Simulation summary

orthorhombic S7Sb2Ta2 (space group Imm2), substitutional Se on the S site (SeS), Wyckoff 4d, x = 0, y = 0.31, z = 0.18, most favourable chemical potentials for this defect; r2SCAN+rVV10 with HSE06 band edges; defect formation enthalpy with the Fermi energy at midgap 0.15 eV